crystal & space group & system & theory & remark & result \\
\hline
BaB₄O₇ (001) & Pnma & terminated by BaB₂O₃ (out of BaB₄O₃), with 2 B (out of BaB₄O₃), 4 O, 4 O, BaB₄O₃ and BaB₄O₃ beneath & DFT-r2SCAN & - & E_surf 0.82 J/m² \\
TlPrTe₂ (0001) & R3̄m & terminated by a half layer of Tl, with Te beneath, from the bulk band edges & r2SCAN+rVV10 & 4f levels left out & ionisation energy 3.66 eV \\